First-principles data

Calculations on n-type carriers in B3 aluminium antimonide with PBEsol on HSE06 bands + SOC (remark: The power factor isn't converged with the carriers' mesh of wavevectors) yield a total density-of-states effective mass at 300 K of 1.3 m₀, an effective density of states (300 K) of 3.9 ×10¹⁹ per cm³, a modelled thermopower at 300 K for a carrier density of 1 × 10¹⁸ cm⁻³ of -460 μV/K, a calculated maximum power factor S²σ at T = 300 K of 48 μW/(cm K²), a high-frequency dielectric constant ε∞ of 10.5 and a static relative permittivity of 11.8.

With PBEsol on HSE06 bands, we obtain for electrons in Ga3AlN4 (space group Cm) a total density-of-states effective mass at 300 K of 0.23 m₀, an effective density of states (300 K) of 0.28 ×10¹⁹ per cm³, a modelled thermopower at 300 K for a carrier density of 1 × 10¹⁸ cm⁻³ of -270 μV/K, a calculated maximum power factor S²σ at T = 300 K of 20 μW/(cm K²), a high-frequency dielectric constant ε∞ of 4.80 and a static relative permittivity of 9.3.

Calculations on electrons in wurtzite MgSe (space group P63mc) with PBEsol on HSE06 bands yield a total density-of-states effective mass at 300 K of 0.21 m₀, an effective density of states (300 K) of 0.24 ×10¹⁹ per cm³, a modelled thermopower at 300 K for a carrier density of 1 × 10¹⁸ cm⁻³ of -250 μV/K, a calculated maximum power factor S²σ at T = 300 K of 3.5 μW/(cm K²), a high-frequency dielectric constant ε∞ of 4.20 and a static relative permittivity of 6.8.

With PBEsol on HSE06 bands, we obtain for n-type carriers in β-beryllium monoxide a total density-of-states effective mass at 300 K of 0.58 m₀, an effective density of states (300 K) of 1.1 ×10¹⁹ per cm³, a modelled thermopower at 300 K for a carrier density of 1 × 10¹⁸ cm⁻³ of -380 μV/K, a calculated maximum power factor S²σ at T = 300 K of 23 μW/(cm K²), a high-frequency dielectric constant ε∞ of 2.80 and a static relative permittivity of 6.8.

With PBEsol on HSE06 bands + SOC, we obtain for p-type carriers in GaAl7N8 (space group Cm, monoclinic) a total density-of-states effective mass at 300 K of 1.6 m₀, an effective density of states (300 K) of 5.3 ×10¹⁹ per cm³, a modelled thermopower at 300 K for a carrier density of 1 × 10¹⁸ cm⁻³ of 510 μV/K, a calculated maximum power factor S²σ at T = 300 K of 18 μW/(cm K²), a high-frequency dielectric constant ε∞ of 4.20 and a static relative permittivity of 8.2.

With PBEsol on HSE06 bands + SOC, we obtain for n-type carriers in lithium niobite (LiNbO2) a total density-of-states effective mass at 300 K of 2.7 m₀, an effective density of states (300 K) of 11 ×10¹⁹ per cm³, a modelled thermopower at 300 K for a carrier density of 1 × 10¹⁸ cm⁻³ of -580 μV/K, a calculated maximum power factor S²σ at T = 300 K of 5.1 μW/(cm K²), a high-frequency dielectric constant ε∞ of 7.50 and a static relative permittivity of 14.0.

With PBEsol on HSE06 bands, we obtain for holes in GaS (space group R-3m) a total density-of-states effective mass at 300 K of 1.1 m₀, an effective density of states (300 K) of 2.7 ×10¹⁹ per cm³, a modelled thermopower at 300 K for a carrier density of 1 × 10¹⁸ cm⁻³ of 440 μV/K, a calculated maximum power factor S²σ at T = 300 K of 7.3 μW/(cm K²), a high-frequency dielectric constant ε∞ of 5.70 and a static relative permittivity of 8.0.

Calculations on n-type carriers in ilmenite-type calcium metastannate with PBEsol on HSE06 bands yield a total density-of-states effective mass at 300 K of 0.38 m₀, an effective density of states (300 K) of 0.60 ×10¹⁹ per cm³, a modelled thermopower at 300 K for a carrier density of 1 × 10¹⁸ cm⁻³ of -320 μV/K, a calculated maximum power factor S²σ at T = 300 K of 3.8 μW/(cm K²), a high-frequency dielectric constant ε∞ of 3.50 and a static relative permittivity of 10.9.

Calculations on p-type carriers in zincblende zinc monoxide with PBEsol on HSE06 bands + SOC yield a total density-of-states effective mass at 300 K of 2.8 m₀, an effective density of states (300 K) of 12 ×10¹⁹ per cm³, a modelled thermopower at 300 K for a carrier density of 1 × 10¹⁸ cm⁻³ of 620 μV/K, a calculated maximum power factor S²σ at T = 300 K of 22 μW/(cm K²), a high-frequency dielectric constant ε∞ of 4.10 and a static relative permittivity of 9.3.

With PBEsol on HSE06 bands + SOC, we obtain for p-type carriers in GeSi3 (space group P-4m2, tetragonal) a total density-of-states effective mass at 300 K of 0.48 m₀, an effective density of states (300 K) of 0.83 ×10¹⁹ per cm³, a modelled thermopower at 300 K for a carrier density of 1 × 10¹⁸ cm⁻³ of 360 μV/K, a calculated maximum power factor S²σ at T = 300 K of 47 μW/(cm K²), a high-frequency dielectric constant ε∞ of 12.2 and a static relative permittivity of 12.2.

Calculations on n-type carriers in Mg4Te3Se (space group P-4m2, tetragonal) with PBEsol on HSE06 bands + SOC yield a total density-of-states effective mass at 300 K of 0.22 m₀, an effective density of states (300 K) of 0.26 ×10¹⁹ per cm³, a modelled thermopower at 300 K for a carrier density of 1 × 10¹⁸ cm⁻³ of -260 μV/K, a calculated maximum power factor S²σ at T = 300 K of 4.0 μW/(cm K²), a high-frequency dielectric constant ε∞ of 4.80 and a static relative permittivity of 7.3.

With PBEsol on HSE06 bands + SOC, we obtain for p-type carriers in chalcopyrite cadmium silicon diphosphide (remark: The power factor isn't converged with the carriers' mesh of wavevectors) a total density-of-states effective mass at 300 K of 0.43 m₀, an effective density of states (300 K) of 0.70 ×10¹⁹ per cm³, a modelled thermopower at 300 K for a carrier density of 1 × 10¹⁸ cm⁻³ of 340 μV/K, a calculated maximum power factor S²σ at T = 300 K of 11 μW/(cm K²), a high-frequency dielectric constant ε∞ of 9.50 and a static relative permittivity of 12.0.

Calculations on p-type carriers in chalcopyrite copper thiogallate with PBEsol on HSE06 bands + SOC yield a total density-of-states effective mass at 300 K of 0.87 m₀, an effective density of states (300 K) of 2.0 ×10¹⁹ per cm³, a modelled thermopower at 300 K for a carrier density of 1 × 10¹⁸ cm⁻³ of 440 μV/K, a calculated maximum power factor S²σ at T = 300 K of 12 μW/(cm K²), a high-frequency dielectric constant ε∞ of 6.80 and a static relative permittivity of 9.2.